- triclinic ordered Na1.5Li0.5SnO3 (P1): r²SCAN average distance between Li and its 5 nearest neighbours 2.261 angstrom